Computed values

MnCrSnCl6 (space group Cc) by r2SCAN+U+rVV10 → calculated least direct gap 1.62 eV, calculated band gap with spin-orbit coupling 1.61 eV
LaAlSn (space group I4_1md) by r2SCAN meta-GGA → states at the Fermi level 0.14 per eV per atom
ZnRhSnS4 (space group Imma) by r2SCAN meta-GGA → bulk modulus 84 GPa
C7H3AgN2O2S (space group P2_1/c) by r2SCAN+rVV10 → electron density of states mass 3.0 m_e, effective density of conduction states at 300 K 1.3e+20 per cm³, distance to the next conduction band 0.00 eV, hole mass 2.7 m_e, hole density of states mass 5.6 m_e, effective density of valence states at 300 K 3.3e+20 per cm³
Eu3Si2As4 (space group P2_1/c) by r2SCAN+rVV10 → electrons per atom (filled shells, As 4p) 3.7, band centre from the Fermi level (filled shells, As 4p) -3.08 eV
HfZrSi4 (space group Amm2) by r2SCAN meta-GGA → mean interband ε2 from 800 to 2500 nm 27
Ti3Si (space group P4_2/n) by r2SCAN meta-GGA → states at the Fermi level 0.69 per eV per atom
Ca3SbO6 (space group R-3) by r2SCAN meta-GGA → magnetisation 0.081 T, spin polarisation at Fermi level -100 %
CaPtAl4 (space group Cmcm) by r2SCAN meta-GGA → electrons per atom (filled shells, Pt 5d) 9.1, band centre from the Fermi level (filled shells, Pt 5d) -4.54 eV, electrons per atom (filled shells, Al 3p) 2.3, band centre from the Fermi level (filled shells, Al 3p) -3.26 eV
V4Rh5Pt4 (space group I4/m) by r2SCAN meta-GGA → volume 14.0 Å³/atom
KBiP2S6 (space group P21) by r2SCAN shifted to the HSE06 gap with spin–orbit coupling → refractive index at long wavelengths 2.50, electronic permittivity 6.26, refractive index at 589 nm 2.77, birefringence at long wavelengths 0.093, birefringence at 589 nm 0.127, onset of direct absorption at 1 per μm 2.53 eV
La2O(CN2)2 (space group C2/c) by r2SCAN meta-GGA → energy above hull 0.0 meV/atom, cohesive energy 6.48 eV/atom, density 4.96 g/cm³
CsBiIn2Br6 (space group R3) by r2SCAN shifted to the HSE06 gap with spin–orbit coupling → refractive index at long wavelengths 2.29, electronic permittivity 5.23, refractive index at 589 nm 2.50, birefringence at long wavelengths 0.027, birefringence at 589 nm 0.309, onset of direct absorption at 1 per μm 1.45 eV
HfAuSi (space group Cmcm) by r2SCAN meta-GGA → reflectance (450 nm) 52 %, reflectance (550 nm) 53 %, reflectance (633 nm) 54 %, reflectance (650 nm) 54 %
La2MgRh4P3 (space group P-4m2) by r2SCAN meta-GGA → mean Bader charge (La) 1.55 e, mean Bader charge (Mg) 1.56 e, mean Bader charge (Rh) -0.68 e, mean Bader charge (P) -0.65 e
Zr4CSb2P (space group P-3m1), 121Sb Mössbauer spectrum by r2SCAN meta-GGA → isomer shift against InSb (Sb) 1.06 mm/s, quadrupole coupling (Sb) 4.30 mm/s, field gradient Vzz (Sb) -9.82 ×10²¹ V/m², field gradient's asymmetry (Sb) 0.00
BaSr3Zr4Se12 (space group Pm) by r2SCAN+rVV10 → volume 26.1 Å³/atom
Sr4Nb2O9 (space group Immm) by r2SCAN meta-GGA → distance to the next valence band 0.09 eV
Ti6ZnAl (space group P4/mmm) by r2SCAN meta-GGA → nearest neighbours (Ti–Ti) 2.84 Å, nearest neighbours (Ti–Zn) 2.84 Å, nearest neighbours (Ti–Al) 2.85 Å
LuB2C2 (space group P4/mbm) by r2SCAN meta-GGA → bulk modulus 193 GPa
ScMnFeB2 (space group I-4m2) by r2SCAN meta-GGA → bulk modulus 188 GPa
Mn2CoRh (space group Imm2) by r2SCAN meta-GGA → electrons per atom (filled shells, Mn 3d) 5.6, band centre from the Fermi level (filled shells, Mn 3d) -2.91 eV, electrons per atom (filled shells, Co 3d) 7.8, band centre from the Fermi level (filled shells, Co 3d) -2.38 eV, electrons per atom (filled shells, Rh 4d) 8.5, band centre from the Fermi level (filled shells, Rh 4d) -3.03 eV
CePa9O20 (space group P-1) by r2SCAN meta-GGA → states at Fermi level with spin-orbit coupling 0.93 per eV per atom
strontium nitride hydride (space group Fd-3m) by r2SCAN meta-GGA → calculated least direct gap 1.92 eV